Simulation summary

When YAl₂Ge in P4/mmm is calculated with r2SCAN meta-GGA, the spectral width of the indefinite-permittivity range is 0.00 eV and the average imaginary part of the interband relative permittivity (800–2500 nm) is 52.

When Na₃BaSr₂As₂P in Amm2 is calculated with r2SCAN+rVV10, the hole effective mass along the a axis is 0.18 m_0, the effective mass of holes in the b direction is 1.2 m_0 and the hole effective mass along the c axis is 1.8 m_0.

We ran r2SCAN meta-GGA on CeOS in P4/nmm and found that its magnitude of the S quadrupole coupling constant is 3.60 MHz and its highest pure quadrupole resonance frequency of sulfur is 1.80 MHz.

We ran r2SCAN+rVV10 on C₁₉H₁₆ClNO in P1̄ and found that its energy separation between the two highest valence bands is 0.21 eV.